Computed values

Q: What does r2SCAN+rVV10 give for the band of the scissor of BH2 bonded to Ge and Si (one mode per cell) at the reacting site after the step BH3(g) + H* → BH2* + H2(g) (at a surface Ge atom next to Si) on H/Si(001)-(2×1) (2.4 nm² cell) (remark: not checked against measurements; this method's intensities are noisy on Si and Ge, and weak ones by twofold or more; the product may have lower forms)?
A: The infrared intensity (per cell, field normal to the surface) is 8.8 km/mol.